Simulation summary

a-Ga-Zn-O (cation ratio Ga:Zn = 1:5), O atom (bonded to 2 Ga and 2 Zn; 3.05 Å from the defect) at an O vacancy holding one H (charge -1; as H on metal; the missing O was bonded to 1 Ga and 3 Zn; nearest metals Zn at 1.4 Å, Zn at 1.9 Å, Zn at 2.0 Å, Ga at 2.3 Å and Zn at 3.3 Å) by r2SCAN meta-GGA (remark: not checked against measurements; a learned potential made the glass; it may ionize in a larger cell; metals trap two of the electrons, and in HSE06 such forms are almost never as stable as charge +1; without the cell's charged background, about 0.2 eV higher per unit of positive charge; with the core hole its sign may differ) => initial-state O 1s binding-energy shift (relative to its element's mean in the defect-free film) 0.63 eV, initial-state O 1s binding-energy shift (relative to the same atom without the defect) -0.14 eV
non-crystalline InGaZnO4 formed by cooling at 3 kelvin per picosecond, O atom (bonded to 3 In and 1 Ga; 3.02 Å from the defect) at an O vacancy (charge 0; the missing O was bonded to 2 In and 1 Zn; nearest metals In at 1.8 Å, In at 1.9 Å, Zn at 2.0 Å, Ga at 3.0 Å and Zn at 3.4 Å) by r2SCAN meta-GGA (remark: not checked against measurements; a learned potential made the glass; with the core hole its sign may differ) => initial-state O 1s binding-energy shift (relative to its element's mean in the defect-free film) 0.15 eV, initial-state O 1s binding-energy shift (relative to the same atom without the defect) -0.09 eV